First-principles data

HISS predicts that K₂Li₂HfTe₄ (potassium lithium hafnium telluride) in C2/m (remark: without LO-TO splitting) has a top optical phonon of 377 cm-1.
SevenNet-0+D3(BJ) (machine-learned potential) predicts that Al₃PAs₂ in I4̄m2 has a volume of 21.9 Å³/atom.
PBEsol predicts that CrNiF₆ (chromium nickel fluoride) in R3̄ (-2% biaxial strain in the (0001) plane) has a volume of 11.0 Å³/atom.
r2SCAN gives Ge₃AsO₄F₃ in R3 (at 8 GPa) a mean electron mass of 0.77 m_e.
PBEsol gives InCu₂Sb (indium copper antimonide) in P4/mmm a lowest optical phonon at the zone centre (negative if imaginary) of -43.36 cm⁻¹.
PBEsol predicts that MgTaPtAu intermetallic in P4/nmm (remark: doubtful) has an energy relative to the P4mm order of 17.22 meV/atom.
PBEsol gives Na2ZrTeO6 in R-3 an energy of formation of -2.14 eV/atom.
PET-OMAD-S (machine-learned potential) predicts that SrLaAgSTe₂ in Cmcm has a volume of 28.2 Å³/atom.
HSE06 predicts that Nb₄N₃ (niobium nitride) in Cmmm has a calculated band gap of 0.00 eV. In experiments on NbN0.75 (alloy), the band gap is 0 eV (metallic, no gap).
MACE-MPA-0+D3(BJ) (machine-learned potential) gives CdAl₂SnO₆ (cadmium aluminum tin oxide) in P3̄m1 (remark: without LO-TO splitting) a top optical phonon of 803 cm-1.
PBEsol predicts that KCl₃ (potassium chloride) in R3̄m has a calculated band gap of 2.53 eV.
r2SCAN+D3(BJ) gives C₁₂H₁₂N₂Te₂ in P1̄ (+1.5% uniaxial strain along [001]) a hole mass (harmonic mean over directions) of 1.350 m_e, an energy relative to the unstrained cell of 0.051 meV/atom and a uniaxial stress, positive in tension of 0.147 GPa.